Simulation summary

Calculations on Nb3Ge2Sn (space group P3m1) with r²SCAN+SOC yield a formation energy of 0.4 eV/atom.
Calculations on BaRh2Sn2 (space group I4/mmm) with DFT-PBEsol yield a formation energy of -0.6 eV/atom.
With DFT (r2SCAN), we obtain for Hf3MoCN3 (space group Amm2) a formation energy of -1.4 eV/atom.
With r²SCAN+SOC, we obtain for CsNa2SbSe2S2 (space group Fmm2) a formation energy of -1.0 eV/atom.
Calculations on Zr2WTi3 (space group R-3m) with PET-OMat-S (machine-learned potential) yield a formation energy of 0.1 eV/atom.
With MACE-MPA-0 (machine-learned potential), we obtain for In2Al5Sb4As3 (space group R3m) a formation energy of -0.2 eV/atom.
With RPA@r²SCAN, we obtain for Co2AlSi2 (space group P-3m1) a formation energy of -0.4 eV/atom.
Calculations on La6Al3Zn2Cd (space group Cmmm) with PET-MAD-S 1.6 (machine-learned potential) yield a formation energy of -0.4 eV/atom.